surface reaction CH2CC(ad) → CH2(ad) + C2(ad) on Si-terminated TiSi2(021) (C49 phase, axis order a < c < b); harmonic transition-state theory on rev-vdW-DF2 (remark: this method missed its lab check on barriers); decadic logarithm of the forward rate coefficient in s⁻¹ at 200 °C 1.1; decadic logarithm of the forward rate coefficient in s⁻¹ at 300 °C 3.1; decadic logarithm of the forward rate coefficient in s⁻¹ at 400 °C 4.5; log10 of the reverse rate coefficient in s⁻¹ per surface site at 300 °C, for unit coverages of the reacting species 5.6
the reaction CH3C* → CH2C* + H* on Ru/Si-terminated CsCl-type RuSi(110); harmonic transition-state theory on r2SCAN+rVV10//rev-vdW-DF2 (remark: the same calculation in rev-vdW-DF2 missed its lab check on barriers); decadic logarithm of the forward rate coefficient in s⁻¹ at 200 °C 9.2; decadic logarithm of the forward rate coefficient in s⁻¹ at 300 °C 9.8; decadic logarithm of the forward rate coefficient in s⁻¹ at 400 °C 10.2; log10 of the reverse rate coefficient in s⁻¹ per surface site at 300 °C, for unit coverages of the reacting species 9.1
AlH2Cl* → AlHCl* + H* on the Al-terminated θ-CuAl2(001) surface; harmonic transition-state theory on optB88-vdW//rev-vdW-DF2 (remark: the same calculation in rev-vdW-DF2 missed its lab check on barriers); decadic logarithm of the forward rate coefficient in s⁻¹ at 200 °C 9.9; decadic logarithm of the forward rate coefficient in s⁻¹ at 300 °C 10.4; decadic logarithm of the forward rate coefficient in s⁻¹ at 400 °C 10.8; log10 of the reverse rate coefficient in s⁻¹ per surface site at 300 °C, for unit coverages of the reacting species 10.1; common logarithm of the reaction probability per molecule striking the surface from the gas at 300 °C 0.0
MoF dissociation step (MoF(a) → Mo(a) + F(a)) on Mo(110) with an existing carbon adlayer of 8.9 atoms/nm², surface cell area 1.12 nm²; harmonic transition-state theory on optB88-vdW//rev-vdW-DF2 (remark: the same calculation in rev-vdW-DF2 missed its lab check on clean surfaces' barriers; the surface itself rearranges; the layer rearranges into a higher form than its reference, and a lower one may exist; the layer has a lower arrangement that the search missed; the barrier may be too high, as the path starts above the reactants' lowest state; may include a further rebuilding of the surface; the barrier may be too low, as DFT didn't follow the whole path); decadic logarithm of the forward rate coefficient in s⁻¹ at 200 °C 2.9; decadic logarithm of the forward rate coefficient in s⁻¹ at 300 °C 4.6; decadic logarithm of the forward rate coefficient in s⁻¹ at 400 °C 5.7
SiBr3I* → SiBr2I* + Br* on the Si-terminated NbSi2(10-12) surface; harmonic transition-state theory on optB88-vdW//rev-vdW-DF2 (remark: the same calculation in rev-vdW-DF2 missed its lab check on barriers; only an estimate, as no saddle converged); decadic logarithm of the forward rate coefficient in s⁻¹ at 200 °C 8.6; decadic logarithm of the forward rate coefficient in s⁻¹ at 300 °C 9.3; decadic logarithm of the forward rate coefficient in s⁻¹ at 400 °C 9.8; log10 of the reverse rate coefficient in s⁻¹ per surface site at 300 °C, for unit coverages of the reacting species -3.8; common logarithm of the reaction probability per molecule striking the surface from the gas at 300 °C -1.7
surface reaction CH2NH2(a) → CH2NH(a) + H(a) on the Si termination of hexagonal MoSi2(10-11); harmonic transition-state theory on optB88-vdW//rev-vdW-DF2 (remark: the same calculation in rev-vdW-DF2 missed its lab check on barriers; the surface itself rearranges); decadic logarithm of the forward rate coefficient in s⁻¹ at 200 °C 5.2; decadic logarithm of the forward rate coefficient in s⁻¹ at 300 °C 6.6; decadic logarithm of the forward rate coefficient in s⁻¹ at 400 °C 7.6
Ru(C2H4)Cl(CO)3(a) → RuCl(CO)3(a) + C2H4(a) at the Al-terminated RuAl(100) surface; harmonic transition-state theory on RPBE//rev-vdW-DF2 (remark: further bonds break past the saddle); decadic logarithm of the forward rate coefficient in s⁻¹ at 200 °C 9.2; decadic logarithm of the forward rate coefficient in s⁻¹ at 300 °C 10.1; decadic logarithm of the forward rate coefficient in s⁻¹ at 400 °C 10.7; log10 of the reverse rate coefficient in s⁻¹ per surface site at 300 °C, for unit coverages of the reacting species 2.2
ligand loss from Al(CH3CH(CH2)CH3)2F* to give Al(CH3CH(CH2)CH3)F* and CH3CH(CH2)CH3* on aluminum-terminated γ-TiAl(110); harmonic transition-state theory on RPBE//rev-vdW-DF2; decadic logarithm of the forward rate coefficient in s⁻¹ at 200 °C 11.7; decadic logarithm of the forward rate coefficient in s⁻¹ at 300 °C 11.8; decadic logarithm of the forward rate coefficient in s⁻¹ at 400 °C 12.0; log10 of the reverse rate coefficient in s⁻¹ per surface site at 300 °C, for unit coverages of the reacting species 8.6; common logarithm of the reaction probability per molecule striking the surface from the gas at 300 °C -4.3
dissociation of adsorbed Ru(PF2) into Ru* and PF2* on Ru(0001); harmonic transition-state theory on rev-vdW-DF2 (remark: this method missed its lab check on barriers; the saddle has no imaginary mode on a rigid slab); decadic logarithm of the forward rate coefficient in s⁻¹ at 200 °C 7.7; decadic logarithm of the forward rate coefficient in s⁻¹ at 300 °C 8.5; decadic logarithm of the forward rate coefficient in s⁻¹ at 400 °C 9.1; log10 of the reverse rate coefficient in s⁻¹ per surface site at 300 °C, for unit coverages of the reacting species 7.5
splitting of adsorbed cyclo[CH(SiCl3)CHCHCHCH] into adsorbed Cp and adsorbed SiCl3 on the Si-terminated (10-12) facet of TaSi2; harmonic transition-state theory on rev-vdW-DF2 (remark: this method missed its lab check on barriers); decadic logarithm of the forward rate coefficient in s⁻¹ at 200 °C -3.1; decadic logarithm of the forward rate coefficient in s⁻¹ at 300 °C -0.2; decadic logarithm of the forward rate coefficient in s⁻¹ at 400 °C 1.9; log10 of the reverse rate coefficient in s⁻¹ per surface site at 300 °C, for unit coverages of the reacting species -3.9; common logarithm of the reaction probability per molecule striking the surface from the gas at 300 °C -8.5
cyclo[CH(O)CHCH2CH2CHCH]* → cyclo[CH(O)CHCH2CHCHCH]* + H* on Rh(211); harmonic transition-state theory on optB88-vdW//rev-vdW-DF2 (remark: the same calculation in rev-vdW-DF2 missed its lab check on barriers); decadic logarithm of the forward rate coefficient in s⁻¹ at 200 °C 9.8; decadic logarithm of the forward rate coefficient in s⁻¹ at 300 °C 10.3; decadic logarithm of the forward rate coefficient in s⁻¹ at 400 °C 10.6; log10 of the reverse rate coefficient in s⁻¹ per surface site at 300 °C, for unit coverages of the reacting species 4.8
the reaction CHCHCCO* → CHCHC* + CO* on Ir(111); harmonic transition-state theory on optB88-vdW//rev-vdW-DF2 (remark: the same calculation in rev-vdW-DF2 missed its lab check on barriers); decadic logarithm of the forward rate coefficient in s⁻¹ at 200 °C 9.7; decadic logarithm of the forward rate coefficient in s⁻¹ at 300 °C 10.3; decadic logarithm of the forward rate coefficient in s⁻¹ at 400 °C 10.8; log10 of the reverse rate coefficient in s⁻¹ per surface site at 300 °C, for unit coverages of the reacting species 1.8